| compound | symmetry | case | functional | lowest optical phonon at the zone centre (negative if imaginary) [cm⁻¹] |
|---|---|---|---|---|
| InGaSb2 | P3m1 | - | DFT (PBEsol) | 30.92 |
| tetragonal Ge2Si | No. 119 | ε_biax = +2% in the (001) plane, all other strains zero | DFT (PBEsol) | 81.61 |